Calculated properties

- fcc nickel, He$_{i}$, most stable configuration on the diffusion path: RPBE (remark: this method missed its lab check) one third of the trace of the isotropic elastic dipole tensor, Tr(P)/3 (positive if the defect expands the lattice) 10.2 eV
- diamond-cubic Ge (Fd-3m), Fe on Ge's site, in its lowest form at each charge: HSE (remark: the spin is unsure) isotropic elastic dipole in charge state -1 with the Fermi level at the VBM (positive for lattice expansion) 0.9 eV
- CaF2 (Fm-3m), interstitial Ti, in the lowest form on its migration path: r²SCAN (remark: the supercell may bias an open shell's anisotropy; not checked against measurements) isotropic elastic dipole in charge state +2 with the Fermi level at the VBM (positive for lattice expansion) 9.2 eV
- rock-salt TaC (Fm-3m), Ag on Ta's site: GGA-PBEsol (remark: not checked against measurements) one third of the trace of the isotropic elastic dipole tensor, Tr(P)/3 (positive if the defect expands the lattice) 6.8 eV
- zinc-blende indium phosphide (F$\bar{4}$3m), Sb$_{In}$, lowest-energy configuration for each charge state: r²SCAN one third of the trace of the isotropic elastic dipole tensor, Tr(P)/3, in the 0 charge state (positive if the defect expands the lattice) 5.3 eV
- Nb (Im-3m), Hf on Nb's site: GGA-PBEsol (remark: a doubtful electronic state; this method missed its lab check) one third of the trace of the isotropic elastic dipole tensor, Tr(P)/3 (positive if the defect expands the lattice) 3.9 eV
- zinc-blende GaSb (F-43m), vacancy of Ga, in its lowest form at each charge: DD-r²SCAN (remark: not checked against measurements) isotropic elastic dipole in charge state -3 with the Fermi level at the VBM (positive for lattice expansion) -6.7 eV